Computed values

compound & space group & case & method & remark & result \\
\hline
Cu2HfS3 & P21/m & (010) surface, 7.3 Å film & HISS & - & calculated bandgap 2.63 eV \\
Pd2AuCu2 & - & (001) film, about 9 Å thick ({110} on the underlying tetragonal axes), with Ni for the outermost Pd & r2SCAN & doubtful & work function 4.32 eV \\
(100) Pu$_{2}$Ni$_{2}$Sn surface & P4/mbm & d$_{slab}$ = 10.6 Å & LDA & not the ground state & work function 3.23 eV \\
RbMgBi & P4/nmm & - & HSE06 & - & lattice constant a 4.977 angstrom; c lattice constant 8.738 angstrom; calculated density 4.891 g/cm3; average distance from each atom to its closest neighbor 3.260 angstrom; shortest nearest-neighbor distance 3.005 angstrom \\
Hf6PdIn2 & P-62m & - & r2SCAN & - & lattice constant a 8.078 angstrom; c lattice constant 3.396 angstrom \\
PtPd9Bi2 & P4/mmm & neutral Bi vacancy, 24-atom cell, from the pure elements & SCAN+rVV10 & doubtful: it includes the strain energy of another functional's geometry & E$_{f}$ 2.78 eV \\
CoNiSi & Pnma & (001) surface, 3.5 Å film & PBEsol & - & work function 4.54 eV \\
MgAl2GeN4 & I-42m & (100) surface, 4.5 Å film & PET-OMat-S (machine-learned potential) & - & surface energy 3.23 J/m² \\
ordered ZrSe$_{1.5}$Te$_{0.5}$ & Cm & 2D form, 1-layer-thick film & HSE06+D3 & - & cleaving energy 0.24 J/m² \\
Zr5NiSb3 & P63/mcm & Zn substituting for Ni, 1 in 4 & HSE06 & - & N(E) within ~0.4 eV of E$_{F}$ 0.469 states/eV per atom \\
HfIrCoIn & F$\bar{4}$3m & point defect Zn$_{Co}$, 1 out of 8 & PET-OMat-S (machine-learned potential) & - & substitutional energy 0.50 eV \\
ReI3 & P21/m & W substituting for Re (7-fold site), 1 in 6 & revTPSS & - & net spin magnetization integrated over the cell 1 Bohr magnetons; largest on-site spin moment 0.348 Bohr magnetons \\
Ti$_{3}$NbGe$_{8}$ & C222 & Nb-site vanadium, 1 out of 4 & PBEsol & - & N(E) within ~0.4 eV of E$_{F}$ 0.333 states/eV per atom \\
CaLaAgSi$_{3}$ & Fmmm & - & r2SCAN+SOC & - & N(E) within ~0.4 eV of E$_{F}$ 0.348 states/eV per atom \\
(101) La$_{2}$PdO$_{2}$ surface & I4/mmm & d$_{slab}$ = 11.3 Å & HSE06 & doubtful: the gap is so narrow that the bands may be crossed or inverted & calculated minimum direct band gap 0.114 eV \\
(101) Hf$_{5}$MoRu$_{4}$ surface & P4/mmm & d$_{slab}$ = 6.3 Å & HSE06 & - & calculated bandgap 0.00 eV \\